1. SrPdPtIn (R3m): r2SCAN unsigned quadrupole coupling constant (QCC) of Pd 130 MHz, position of the highest-frequency peak in the palladium NQR spectrum 39.0 MHz, main component Vzz of the EFG tensor at In 21.5 ×10²¹ V/m², asymmetry parameter of the electric field gradient at In 0.00, unsigned quadrupole coupling constant (QCC) of In 402 MHz, position of the highest-frequency peak in the indium NQR spectrum 66.9 MHz
2. MnV2Br6 (C2/m): r2SCAN+U+rVV10 unsigned quadrupole coupling constant (QCC) of V 0.354 MHz, position of the highest-frequency peak in the vanadium NQR spectrum 0.075 MHz